DFT results

We ran BEEF-vdW on hafnium on the platinum site in Pt<sub>2</sub>B (P6<sub>3</sub>/mmc) (x_Hf = 6.25%) and found that its DOS near E<sub>F</sub> (about ±0.4 eV) is 0.388 states/eV per atom.
When AlW<sub>6</sub>Mo (C2/m) is calculated with MS-B86bl, the DOS near E<sub>F</sub> (about ±0.4 eV) is 0.562 states/eV per atom.
We ran DFT (PBEsol) on Pt substituting for Ag (site 1 of 2) in Pd12Ag3Ga (P4/mmm) (1 in 6) and found that its DOS near E<sub>F</sub> (about ±0.4 eV) is 1.074 states/eV per atom.
We ran DFT (r2SCAN) on Sn<sub>2</sub>Zn<sub>2</sub>La<sub>3</sub> (Immm) and found that its DOS near E<sub>F</sub> (about ±0.4 eV) is 0.764 states/eV per atom.
When a neutral vacant gold site (4-fold site) in Al<sub>4</sub>InAu<sub>3</sub>Ca<sub>2</sub> (P-4m2) (30-site supercell) is calculated with DFT (PBEsol), the DOS near E<sub>F</sub> (about ±0.4 eV) is 0.439 states/eV per atom.
When Y<sub>5</sub>Ge<sub>3</sub> (P6<sub>3</sub>/mcm) is calculated with mTASK, the DOS near E<sub>F</sub> (about ±0.4 eV) is 0.387 states/eV per atom.
When PdRu<sub>4</sub>Ti<sub>5</sub> (P4/mmm) is calculated with BEEF-vdW, the DOS near E<sub>F</sub> (about ±0.4 eV) is 0.677 states/eV per atom.
When Zr substituting for Sr in SrSb2 (P21/m) (1 in 8) is calculated with r²SCAN-L, the DOS near E<sub>F</sub> (about ±0.4 eV) is 0.330 states/eV per atom.
We ran HISS on a neutral vacant sulfur site (site 5 of 5) in Ti<sub>3</sub>S<sub>5</sub>Te (P3m1) (36-site supercell) and found that its DOS near E<sub>F</sub> (about ±0.4 eV) is 0.276 states/eV per atom.
We ran DFT (r2SCAN) on chromium on the aluminum site in G-phase Al<sub>12</sub>Mn (substituted fraction x = 1/24) (remark: doubtful: the cells may be in different spin or electronic states, so their differences needn't come from the stated change) and found that its DOS near E<sub>F</sub> (about ±0.4 eV) is 0.344 states/eV per atom and its net μ<sub>spin</sub> per cell is 3.664 Bohr magnetons.
We ran HSE12 on a neutral vacant molybdenum site (next to 12 Al) in Al<sub>9</sub>CuMo<sub>2</sub> (P312) (36-site supercell) and found that its DOS near E<sub>F</sub> (about ±0.4 eV) is 0.315 states/eV per atom.
When L12 Ru<sub>3</sub>Nb is calculated with OFR2, the DOS near E<sub>F</sub> (about ±0.4 eV) is 1.112 states/eV per atom.
We ran DFT (r2SCAN) on Mg<sub>3</sub>Ge<sub>2</sub> (P4<sub>3</sub>2<sub>1</sub>2) and found that its DOS near E<sub>F</sub> (about ±0.4 eV) is 0.265 states/eV per atom.
When the neutral oxygen interstitial in Co<sub>3</sub>IrSi<sub>2</sub> (Pmc2<sub>1</sub>) (24-site supercell) is calculated with r²SCAN+rVV10, the DOS near E<sub>F</sub> (about ±0.4 eV) is 0.564 states/eV per atom, the electron spin polarization in an energy window around E<sub>F</sub> is -27.87 %, the net μ<sub>spin</sub> per cell is 10.37 Bohr magnetons and the max. atomic spin moment m<sub>s</sub> is 1.379 Bohr magnetons.
We ran DFT (PBEsol) on a neutral gold-on-gallium antisite in Al<sub>2</sub>GaAu<sub>3</sub> (P2<sub>1</sub>/m) (24-site supercell) and found that its DOS near E<sub>F</sub> (about ±0.4 eV) is 0.284 states/eV per atom.
When Pb substituting for Mo (15-fold site) in Mo4Ni3 (Cmmm) (1 in 16) is calculated with hybrid DFT (HSE06), the DOS near E<sub>F</sub> (about ±0.4 eV) is 0.739 states/eV per atom.